First-principles data

Crystal, Symmetry, Theory, Remark, Bulk modulus [GPa]
NbLi2PO6, #148, DFT-PBEsol, -, 182
Ga3InP2Sb2, #38, SevenNet-0 (machine-learned potential), -, 47
Mg3CdO4, Cmmm, DFT-PBEsol, -, 154
PdLi2H6, #225, DFT (LDA), -, 37
PbGe3O8, Cmmm, DFT-r2SCAN, -, 218
BiIrPb2O6, #148, SevenNet-l3i5 (machine-learned potential), -, 115
ZnPbP2, I-42d, PET-MAD-S 1.6 (machine-learned potential), -, 64
BiSr4Te2Br, #139, GAM, -, 25
RhW, #51, DFT-PBEsol, -, 320
BaSrCl4, R-3m, DFT-HSE06, -, 33
Ca2AuAs, Fm-3m, PET-OMAD-S (machine-learned potential), -, 53
ZnPd2Hf3, #99, MACE-MPA-0 (machine-learned potential), -, 129
CuIrLa, #187, GAM, doubtful: it relaxed to a cell whose proportions differ from the given one's by over 8%, 77
In4Se3S, #8, rVV10, -, 29
SnSr2F8, #12, DFT-PBEsol, -, 57
MoAu3, R-3m, MACE-MPA-0 (machine-learned potential), -, 150